DFT results

cubic yttrium bismuth selenide (Y2BiSe) in Fd-3m was studied in r²SCAN, where its heat of formation equals -1.6 eV per atom.
Within GGA-PBEsol, rhombohedral Al1 Cu1 Se1 Te1 in R3m is found to have a heat of formation of -0.3 eV per atom.
Within GGA-PBEsol, YLuCd2P2O2 in P2/m is found to have a heat of formation of -1.7 eV per atom.
Within WC, Li4SnS4 in I-42m is found to have a heat of formation of -1.0 eV per atom.
triclinic Ba3 F8 O6 Sr1 W2 in P1 was studied in LDA (remark: doubtful: it includes the strain energy of another functional's geometry), where its heat of formation equals -3.6 eV per atom.
Within AM05, orthorhombic lanthanum nickel silicide (LaNi4Si) in Cmmm is found to have a heat of formation of -0.6 eV per atom.
trigonal niobium zirconium bismuth phosphide (Nb3ZrBi2P2) in P3m1 was studied in GGA-PBEsol, where its heat of formation equals -0.6 eV per atom.
tetragonal intermetallic La2CoIn8 in P4/mmm was studied in r²SCAN, where its heat of formation equals -0.4 eV per atom.
tetragonal Cl1 Ho1 O4 Sb2 in P4/mmm was studied in r²SCAN, where its heat of formation equals -2.3 eV per atom.
hexagonal zirconium sulfide (Zr3S) in P6322 was studied in r²SCAN+rVV10, where its heat of formation equals -0.9 eV per atom.
orthorhombic Hf1 O8 Si1 Sn2 in Pmmm was studied in r²SCAN, where its heat of formation equals -2.5 eV per atom.
Within PET-OMat-S (machine-learned potential), hexagonal yttrium nitride (Y2N) in P63mc is found to have a heat of formation of -1.1 eV per atom.
Within optB88-vdW, trigonal tin carbide (Sn9C7) in P3m1 (remark: doubtful: it includes the strain energy of another functional's geometry) is found to have a heat of formation of 1.0 eV per atom.
Ta6IrRh in Pm-3 was studied in GGA-PBEsol, where its heat of formation equals -0.4 eV per atom.
monoclinic yttrium indium bismuth telluride (YIn2BiTe4) in P2/m was studied in rev-vdW-DF2 (remark: doubtful: it includes the strain energy of another functional's geometry), where its heat of formation equals -0.6 eV per atom.
Within mBEEF, hexagonal zirconium molybdenum nitride (Zr4MoN3) in P63/mmc is found to have a heat of formation of -1.3 eV per atom.
Within LDA, trigonal Cs6 O1 Se2 in P-3m1 (remark: doubtful: it includes the strain energy of another functional's geometry) is found to have a heat of formation of -1.2 eV per atom.
trigonal O8 P2 Sr1 Zr1 in P-3m1 was studied in HSE06, where its heat of formation equals -3.0 eV per atom.
orthorhombic hafnium niobium oxide (Hf3NbO8) in Cmmm was studied in HSE06 (remark: doubtful: it includes the strain energy of another functional's geometry), where its heat of formation equals -3.2 eV per atom.
Hf2NbB4 in Immm was studied in r²SCAN, where its heat of formation equals -0.9 eV per atom.
Within HSE06, rhombohedral Co1 Ga1 In1 O6 Sc1 in R3 is found to have a heat of formation of -2.1 eV per atom.
Within r²SCAN+rVV10, rhombohedral palladium sulfide (Pd2S3) in R-3m is found to have a heat of formation of -0.3 eV per atom.
orthorhombic barium strontium aluminum fluoride (BaSrAl2F10) in Imm2 was studied in HSE06, where its heat of formation equals -3.7 eV per atom.
tetragonal nickel copper antimonide (Ni2CuSb) in P4/mmm was studied in LDA, where its heat of formation equals -0.1 eV per atom.
Within optB88-vdW, rhombohedral Sb1 Sc1 Se1 Te2 in R3m (remark: doubtful: it includes the strain energy of another functional's geometry) is found to have a heat of formation of -0.8 eV per atom.
rhombohedral C1 O1 S1 in R3m was studied in SevenNet-l3i5+D3(BJ) (machine-learned potential), where its heat of formation equals -0.5 eV per atom.
Within r²SCAN-L, Si5Te6 in C2/m (remark: doubtful: it includes the strain energy of another functional's geometry) is found to have a heat of formation of 0.2 eV per atom.
Within GGA-PBEsol, Ga4BP5 in R3m is found to have a heat of formation of -0.3 eV per atom.
Within HSE06, monoclinic In5 K7 O16 Sb4 in P2 (remark: doubtful: it includes the strain energy of another functional's geometry) is found to have a heat of formation of -1.3 eV per atom.
hexagonal silver mercury aluminum oxide (AgHgAl2O4) in P-6m2 was studied in vdW-DF-C09, where its heat of formation equals -2.1 eV per atom.
Within GGA-PBEsol, monoclinic intermetallic CoCu3In2 in Cm is found to have a heat of formation of 0.1 eV per atom.
RuInO4 in P21/c was studied in GGA-PBEsol (remark: doubtful), where its heat of formation equals -1.2 eV per atom.